Calculated properties

Task: estimate the PBEsol on HSE06 geometries result for a Ge substitutional on Si neighboring a N substitutional on O in alpha-quartz SiO2 (charge 0, spin 1/2, about C1 symmetry, nucleus: O with 1 Si at 1.61 Å and 1 Ge at 1.73 Å, 2.84 Å from the atom with the most spin).
Answer: Fermi contact hyperfine coupling a_iso of ¹⁷O -7.29 MHz, ¹⁷O dipolar hyperfine coupling T (A∥ = a_iso + 2T) -4.99 MHz, ¹⁷O nuclear quadrupole coupling e²Qq/h -6.16 MHz and net unpaired spin inside the atomic Voronoi polyhedron 0.028 electrons

Task: estimate the r²SCAN on HSE06 geometries result for Si on Hf's site next to a vacancy of O in monoclinic HfO2 (P21/c) (charge -1, spin 1/2, on the O site with 3 Hf at a mean 2.08 Å, about C1 symmetry, nucleus: O with 1 Si at 1.74 Å and 2 Hf at 2.09 to 2.13 Å, 1.74 Å from the atom with the most spin) (remark: in a test radical the isotropic part was over 25% off the all-electron value).
Answer: Fermi contact hyperfine coupling a_iso of ¹⁷O -11.8 MHz and ¹⁷O dipolar hyperfine coupling T (A∥ = a_iso + 2T) -2.52 MHz

Task: estimate the r²SCAN on HSE06 geometries result for a Zn substitutional on Al in alpha-Al2O3 (charge 0, spin 1/2, about C1 symmetry, nucleus: O with 4 Al at 1.86 to 1.99 Å, 2.65 Å from the atom with the most spin) (remark: in a test radical the isotropic part was over 25% off the all-electron value).
Answer: Fermi contact hyperfine coupling a_iso of ¹⁷O -6.74 MHz and ¹⁷O dipolar hyperfine coupling T (A∥ = a_iso + 2T) -7.54 MHz